DFT results

2H-WSe2 (space group P63/mmc), interstitial Au / DD-RSH-CAM / dNN(Au–Se) at q = +1: 2.33 angstrom / dNN(Au–Se) at q = 0: 2.64 angstrom / dNN(Au–Se) at q = -1: 2.64 angstrom
zinc-blende ZnSe (space group F4̄3m), gold substituting for zinc / DFT-HSE06 / dNN(Au–Se) at q = +1: 2.48 angstrom / Au off-site displacement, q = +1: 0.20 angstrom / dNN(Au–Se) at q = 0: 2.52 angstrom / Au off-site displacement, q = 0: 0.10 angstrom / dNN(Au–Se) at q = -1: 2.47 angstrom / Au off-site displacement, q = -1: 0.37 angstrom